reaction Mo(Cp)* + O* → Mo* + cyclo[CH(O)CHCHCHCH]* on Mo(110) by rev-vdW-DF2 (remark: this method puts whole depositions too far uphill) → ΔE_rxn (species adsorbed separately) 1.60 eV
loss of one H atom from adsorbed CHCHCHCCCHO to the Ru(101̄1) surface, leaving CHCHCHCCCO* and H* by r2SCAN+rVV10//rev-vdW-DF2 (remark: not checked against measurements) → ΔE_rxn (species adsorbed separately) 0.01 eV